Calculated properties

1. monoclinic HfO2 in P21/c, La on Hf's site next to a vacancy of O, charge -2, spin 1/2, on the O site with 3 Hf at a mean 2.08 Å, about C1 symmetry, nucleus: Hf with 6 O at 2.13 to 2.44 Å, with the most spin: HSE06 (remark: hardly checked against measurements for such a metal; the orbital term is left out, and may be large; the isotropic part lacks core polarization) smallest-magnitude principal value of the ¹⁷⁷Hf hyperfine tensor 69.2 MHz, hafnium-177 hyperfine interaction tensor eigenvalue with the middle absolute value 92.5 MHz, largest-magnitude principal value of the ¹⁷⁷Hf hyperfine tensor 100 MHz